crystal & symmetry & case & functional & result \\
\hline
Cr₂SbBr₂I & Pmm2 & - & HSE03 & magnetic moment 1.07 μB/atom \\
CoFe₂(100) surface & Fmmm & 7.0 Å film & DFT-PBEsol & DOS within ~0.2 eV of E_F 1.029 states/eV per atom; spin polarization around the Fermi energy -62.63 %; maximum atom-resolved spin moment 2.902 μ_B \\